Simulation summary

AM05 predicts that Ca4Zr3O10 (I4/mmm, tetragonal) has a calculated smallest direct gap of 3.384 eV.
PBEsol+D3(BJ) gives C4H6N2S2Si (Pmmn, orthorhombic) a calculated smallest direct gap of 3.774 eV.
HSE06+D3 gives W3S2Se4 (P3m1) (+1% uniaxial strain along [11-20]) a calculated smallest direct gap of 1.187 eV, a hole mass (harmonic mean over directions) of 0.801 m_e, an energy relative to the unstrained cell of 0.841 meV/atom and a uniaxial stress, positive in tension of 2.081 GPa.
DFT-PBEsol predicts that Ag2SbGaTe4 (C2, monoclinic) (remark: doubtful: it relaxed to a cell whose proportions differ from the given one's by over 8%) has a calculated smallest direct gap of 0.799 eV.